Calculated properties

wurtzite AlN by AM05 → elastic stiffness constant C33 352.8 GPa, elastic stiffness constant C44 112.0 GPa, ν_H 0.252, calculated Vickers hardness (empirical relation) 18.08 GPa, longitudinal acoustic velocity (polycrystalline average) 10.53 km s⁻¹, v_t (polycrystal) 6.066 km s⁻¹; vs experiment: C33 = 395 GPa (wurtzite), C44 = 125 GPa, Poisson's ratio = 0.25 (ceramic, hot-pressed), Knoop hardness = 1200 kgf/mm² (wurtzite, 300 K), longitudinal speed of sound = 11 km/s, transverse speed of sound = 6333 m/s (wurtzite)
Fe2RuPd [Pmmm] by GGA-PBEsol → N(E) within ~0.2 eV of E_F 1.038 states/eV per atom, ⟨v_F⟩ 2.881 10⁵ m/s, spin polarization P close to the Fermi level 7.20 %, largest on-site spin moment 2.172 Bohr magnetons